First-principles data

crystal  case  method  remark  Franck–Condon level for the -3 → -4 charge change, measured up from the VBM of monolayer WS2 [eV]  Franck-Condon shift in the final state of the -3 → -4 charge transition [eV]  Franck–Condon level for the -4 → -3 charge change, measured up from the VBM of monolayer WS2 [eV]  Franck-Condon shift in the final state of the -4 → -3 charge transition [eV]  mass-weighted distortion ΔQ (-3/-4) [amu^½ Å]
W vacancy (V_W) close to the interface between amorphous HfO2 and the underlying monolayer WS2  3.1 Å into monolayer WS2 from interface 2, site bonded to 6 S  HSE06+D3(BJ)  one site in one model; one charge is only metastable; the carrier is trapped on other atoms nearby; not converged with the cell's size; this method missed its lab check  2.63  0.25  2.20  0.17  2.2